DFT results

When the initial uptake of tricarbonyl(trimethylenemethane)ruthenium after the inhibitor trimethoxy(propyl)silane (100 Pa; a layer with a one-molecule gap in each cell wherever it stays) on pristine Ru(0001) against a methylated amorphous SiO2 model of SiOCH bearing 2.8 Si-CH3 and 1.4 OH groups per nm² (precursor supplied at 10 Pa) is calculated with transition-state theory on r2SCAN+rVV10 (no better than guessing on published processes) (remark: this method missed its lab check on sticking probabilities; first steps on ideal surfaces, not a film's selectivity; one patch of a glass that a learned potential made; the limits are for a further step that takes 1 s or no time; the slab may have a lower form; this approach missed its lab check on selectivity; uptake on Ru(0001) may be too high; uptake on SiOCH may be too low), the lower bound on log10(r_uptake on Ru(0001) / r_uptake on SiOCH) at 250 °C is 9.7, the lower bound on log10(r_uptake on Ru(0001) / r_uptake on SiOCH) at 350 °C is 8.9, the upper limit of log10 of the uptake rate on Ru(0001) over that on SiOCH at 250 °C is 11.1 and the upper limit of log10 of the uptake rate on Ru(0001) over that on SiOCH at 350 °C is 12.2.